Computed values

r2SCAN+rVV10 predicts that initially bare CoSi2(111), ending in a Si-Co-Si trilayer, after adsorbing 3.6 H per nm² (1.10 nm² cell) (remark: from a provisional projection) has a mean ICOHP of the intact back bonds to Co before the modification (surface Si bonded to 1 H of the added atoms) of -2.43 eV and a mean ICOHP of the intact back bonds to Co after the modification (surface Si bonded to 1 H of the added atoms) of -2.26 eV.
PBEsol ΔSCF on r2SCAN geometries gives gallium on the nitrogen site in wurtzite GaN (charge -2, atom: Ga with 4 Ga at 2.18 Å, part of the defect) (remark: such values missed their lab check, which had only other elements) a core-level Ga 2p binding-energy shift (relative to the perfect crystal) of -3.14 eV.
DFT-r2SCAN predicts that Rh_Ti in a-TiN (mean over sites) (remark: a learned potential made the glass) has a Bader charge of Rh of 0.09 e, a Bader volume of Rh of 17.4 Å³, a magnetic moment of Rh of 0.0 μB and a distance from Rh to its nearest atom of 2.03 Å.
scalar-relativistic LDA predicts that an isolated pair of neutral F and Ru atoms (lowest electronic state found, head-on collision, by centre-of-mass energy) (remark: not checked against measurements) has a distance of closest approach (at 1000 eV) of 0.4602 Å and a distance of closest approach (at 3000 eV) of 0.3011 Å.
RPBE//rev-vdW-DF2 gives CH<sub>2</sub>CCHCCH<sub>2</sub> on the Al/Sc-terminated (111) surface of Al<sub>3</sub>Sc (remark: the same calculation in rev-vdW-DF2 missed its lab check) a formation energy (against CH4(g) and H2(g)) of 7.11 eV.
HSE06 on r2SCAN geometries gives Ge (Fd-3m, cubic) (in biaxial tension in (100), equal strains in the plane, free along its normal) (remark: on a coarse k-mesh that may miss the band edges) a band gap (at r2SCAN's highest stress) of 0.00 eV.
rev-vdW-DF2 gives interstitial B in the subsurface of Si-terminated C54-TiSi<sub>2</sub>(111) (axes a < b < c, 1.5 B atoms/nm², most stable site up to 2.15 Å deep) (remark: the clean surface is partly reconstructed) a vibrational frequency of B in the fixed host (lowest of three modes) of 423 cm⁻¹, a vibrational frequency of B in the fixed host (middle of three modes) of 478 cm⁻¹ and a vibrational frequency of B in the fixed host (highest of three modes) of 628 cm⁻¹.
DFT-HSE06 gives H interstitial near the amorphous HfO<sub>2</sub>/amorphous InGaZnO<sub>4</sub> interface (1.3 Å into the amorphous HfO2 from interface 1, bonded to 1 O at charge +1, bonded to 2 Hf at charge -1) (remark: one site in one model; one charge is only metastable; includes a wider rearrangement of the stack; its depth differs with its charge; this method missed its lab check; includes rebonding) a mass-weighted displacement ΔQ between the charge states (+1/-1) of 30.7 amu^½ Å.